## 180° DW on (110) in o-ZrO2 (Pca21), with the tetragonal pattern kept and the polar layers shifted by half a cell
GGA-PBEsol results
remark: not checked against measurements
γDW: 319.7 mJ/m²
barrier for rigid one-step wall motion, O staying in its cation tetrahedron: 14.0 mJ/m²
polarization step across the wall, oxygen staying in its cation tetrahedron: 108.8 μC cm⁻²

## the 180° domain wall on (10-10) in wurtzite Al0.667Sc0.167Y0.167N, the zigzag inversion boundary IDB*, one random arrangement of 216 sites
r2SCAN+rVV10 results
remark: not checked against measurements
γDW: 158 mJ/m²
mean domain-wall motion barrier (rigid planar wall, one step): 375 mJ/m²

## 180° (110) domain wall of tetragonal PbTiO3, with a and b clamped to SrTiO3
r²SCAN results
remark: not checked against measurements
γDW: 211.6 mJ/m²
activation energy per unit area for moving the entire domain wall one step: 161.4 mJ/m²
polarization change across the domain wall: 207.1 μC cm⁻²

## 180° DW on (010) in o-Hf0.5Zr0.5O2 (Pca21), with the tetragonal pattern kept and the polar layers in register, cations ordered in planes that alternate along c
r²SCAN results
remark: not checked against measurements
γDW: 337.5 mJ/m²
domain-wall propagation barrier for one step of the whole wall, O crossing the cation plane: 542.2 mJ/m²
change in polarization across the wall, with oxygen crossing the cation plane: 137.3 μC cm⁻²

## (11-20)-oriented 180° wall in LiTaO3 (R3c), ferroelectric Y wall, ε11 = ε22 = -2% (3 ∥ polar axis)
GGA-PBEsol results
remark: not checked against measurements
γDW: 79.6 mJ/m²
activation energy per unit area for moving the entire domain wall one step: 34.8 mJ/m²
polarization change across the domain wall: 127.9 μC cm⁻²

## (10-10)-oriented 180° domain wall in Al0.926Y0.037B0.037N with the wurtzite structure, zigzag inversion domain wall IDB*, one random distribution of the alloying elements, 216 sites in the model
LDA on r2SCAN+rVV10 geometries results
remark: not checked against measurements
γDW: 241 mJ/m²
mean domain-wall motion barrier (rigid planar wall, one step): 507 mJ/m²

## the 180° domain wall on (21-30) in wurtzite Al0.917B0.083N, an IDB* with a kink every 2½ cells, whose step moves those kinks, one random arrangement of 216 sites
r2SCAN on r2SCAN+rVV10 geometries results
remark: not checked against measurements
γDW: 252 mJ/m²

## (21-30)-oriented 180° domain wall in AlN with the wurtzite structure, IDB*, kink density 1 per 2.5 cells, wall displacement via kink migration, εxx = εyy = -3% with z along the polar axis
HSE06 on r2SCAN+rVV10 geometries results
remark: not checked against measurements
γDW: 323.9 mJ/m²
activation energy per unit area for moving the entire domain wall one step: 271.1 mJ/m²

## (10-10)-oriented 180° domain wall in LiI with the wurtzite structure, zigzag inversion domain boundary IDB*
r²SCAN results
remark: not checked against measurements
γDW: 23 mJ/m²
activation energy per unit area for moving the entire domain wall one step: 55.5 mJ/m²
polarization change across the domain wall: 43.9 μC cm⁻²

## the 180° domain wall on (10-10) in wurtzite Ga0.833B0.167N, the zigzag inversion boundary IDB*, one random arrangement of 216 sites
PBEsol on r2SCAN+rVV10 geometries results
remark: not checked against measurements
γDW: 337 mJ/m²
mean domain-wall motion barrier (rigid planar wall, one step): 560 mJ/m²

## 180° (100) domain wall of tetragonal Pb0.667Sr0.333TiO3, one random 180-site configuration
r2SCAN+rVV10 results
remark: not checked against measurements
γDW: 65 mJ/m²

## the 180° domain wall on (21-30) in wurtzite ZnS, an IDB* with a kink every 2½ cells, whose step moves those kinks, at -2% biaxial strain across the polar axis
LDA on r2SCAN+rVV10 geometries results
remark: not checked against measurements
γDW: 238.8 mJ/m²
activation energy per unit area for moving the entire domain wall one step: 115.2 mJ/m²

## (21-30)-oriented 180° domain wall in ZnO with the wurtzite structure, IDB*, kink density 1 per 2.5 cells, wall displacement via kink migration, εxx = εyy = +3% with z along the polar axis
r2SCAN+rVV10 results
remark: not checked against measurements
γDW: 162.5 mJ/m²
activation energy per unit area for moving the entire domain wall one step: 53.0 mJ/m²
critical field for barrierless motion of the entire domain wall at 0 K: 11 MV/cm
polarization change across the domain wall: 143.5 μC cm⁻²

## the 180° domain wall on (10-10) in wurtzite Al0.704Sc0.296N, the zigzag inversion boundary IDB*, one random arrangement of 216 sites
r2SCAN+rVV10 results
remark: not checked against measurements
γDW: 170 mJ/m²
mean domain-wall motion barrier (rigid planar wall, one step): 374 mJ/m²

## 180° DW on (010) in o-Hf0.986Si0.014O2 (Pca21), tetragonal order parameter not reversed, polar layers in phase, one randomly generated arrangement with 216 sites
r2SCAN+rVV10 results
remark: not checked against measurements; the walls aren't all flat; a lower form on the path isn't counted
γDW: 334 mJ/m²

## the 180° domain wall on (11-20) in wurtzite GaN, the armchair inversion boundary, at +5% biaxial strain across the polar axis
HSE06 on r2SCAN+rVV10 geometries results
remark: not checked against measurements
γDW: 264.7 mJ/m²
activation energy per unit area for moving the entire domain wall one step: 229.4 mJ/m²

## (10-10)-oriented 180° domain wall in Al0.741Mg0.130Ti0.130N with the wurtzite structure, zigzag inversion domain wall IDB*, one random distribution of the alloying elements, 216 sites in the model
r2SCAN on r2SCAN+rVV10 geometries results
remark: not checked against measurements
γDW: 182 mJ/m²
mean domain-wall motion barrier (rigid planar wall, one step): 368 mJ/m²

## the 180° domain wall on (10-10) in wurtzite Al0.750Y0.250N, the zigzag inversion boundary IDB*, one random arrangement of 216 sites
LDA on r2SCAN+rVV10 geometries results
remark: not checked against measurements
γDW: 114 mJ/m²
mean domain-wall motion barrier (rigid planar wall, one step): 391 mJ/m²

## the 180° domain wall on (31-40) in wurtzite BeO, an IDB* with a kink every 3½ cells, whose step moves those kinks, at -2% biaxial strain across the polar axis
LDA on r2SCAN+rVV10 geometries results
remark: not checked against measurements
γDW: 303.1 mJ/m²
activation energy per unit area for moving the entire domain wall one step: 170.3 mJ/m²

## (21-30)-oriented 180° domain wall in Al0.750Sc0.250N with the wurtzite structure, IDB* model, kink interval 2½ cells, step mechanism: kink motion, random configurations: 1, sites: 216
PBEsol on r2SCAN+rVV10 geometries results
remark: not checked against measurements
γDW: 220 mJ/m²

## (10-10)-oriented 180° wall in LiNbO3 (R3c), the X wall
HSE06 on r2SCAN+rVV10 geometries results
remark: not checked against measurements; the cell's two walls differ
γDW: 200.8 mJ/m²
activation energy per unit area for moving the entire domain wall one step: 19.0 mJ/m²

## (11-20)-oriented 180° domain wall in Al0.583In0.417N with the wurtzite structure, armchair inversion domain boundary, single random configuration of 240 sites
HSE06 on r2SCAN+rVV10 geometries results
remark: not checked against measurements
γDW: 257 mJ/m²
mean domain-wall motion barrier (rigid planar wall, one step): 313 mJ/m²

## (11-20)-oriented 180° domain wall in Al0.583Ga0.417N with the wurtzite structure, armchair inversion domain boundary, single random configuration of 240 sites
PBEsol on r2SCAN+rVV10 geometries results
remark: not checked against measurements
γDW: 328 mJ/m²
mean domain-wall motion barrier (rigid planar wall, one step): 300 mJ/m²

## (11-20)-oriented 180° domain wall in Al0.833Ga0.167N with the wurtzite structure, armchair inversion domain boundary, single random configuration of 240 sites
r2SCAN+rVV10 results
remark: not checked against measurements
γDW: 316 mJ/m²
mean domain-wall motion barrier (rigid planar wall, one step): 321 mJ/m²